Computed values

With DFT-PBE, we obtain for CoBC [P6̄m2] a net magnetization of 0.6 μ_B/atom.

Calculations on FeAgGa₂ [Amm2] with DFT-PBE yield a net magnetization of 0.6 μ_B/atom.

With DFT-PBEsol, we obtain for Sr₃Fe₂O₅Br₂ [I4/mmm] a net magnetization of 0.7 μ_B/atom.

In the lab, MnPt3 (Pm-3m) shows a saturation moment per atom of 1.03 μB (Cu3Au type, 77 K). With DFT (LDA), we obtain for Cu3Au-type MnPt₃ a net magnetization of 1.0 μ_B/atom.

Calculations on A-gadolinium(III) oxide (-4.5% [11̄00] uniaxial strain) with optB86b-vdW+U yield a net magnetization of 2.8 μ_B/atom.

With PBE+U, we obtain for KFeZn3F9 [P-6c2] a net magnetization of 0.3 μ_B/atom.

With DFT-r2SCAN, we obtain for MnSnS3 [R3] a net magnetization of 0.7 μ_B/atom.

Calculations on barium hypomanganate [R3̄m] (+0.5% [0001] uniaxial strain) with DFT-PBEsol yield a net magnetization of 0.3 μ_B/atom.